Within HSE06 on r2SCAN geometries, an In atom (bonded to 6 O; 2.83 Å from the defect) at interstitial H (charge +1; as a hydroxyl; nearest metals Ga at 2.3 Å, Zn at 2.6 Å, In at 2.8 Å, In at 2.9 Å and In at 3.0 Å) in InGaZnO4 in the amorphous phase (remark: such values missed their lab check, which had only other elements; a learned potential made the glass; includes a lasting rearrangement of the glass) is found to have a ¹¹⁵In nuclear quadrupole coupling constant (C_Q) of 185 MHz.

A Ga atom (neighbours O at 1.84, 1.85, 1.86 and 1.95 Å; nearest metal Ga at 2.94 Å; 2.07 Å from the defect) at an O vacancy (charge +1; the missing O was bonded to 4 Ga; nearest metals Ga at 1.7 Å, Ga at 2.1 Å, Ga at 2.2 Å, Ga at 2.3 Å and Ga at 3.3 Å) in Ga2O3 in the amorphous phase was studied in HSE06 on r2SCAN geometries (remark: not checked against measurements; a learned potential made the glass; this method's Ga and In couplings were 30 to 70% too small in two measured radicals; the isotropic part lacks core polarization; this form is never the stable one in HSE06), where its ⁶⁹Ga isotropic hyperfine coupling constant equals 122 MHz, its ⁶⁹Ga principal hyperfine coupling (smallest in magnitude) equals 109 MHz, its ⁶⁹Ga hyperfine principal value (intermediate in magnitude) equals 111 MHz and its ⁶⁹Ga hyperfine coupling Azz (largest-magnitude principal value) equals 146 MHz.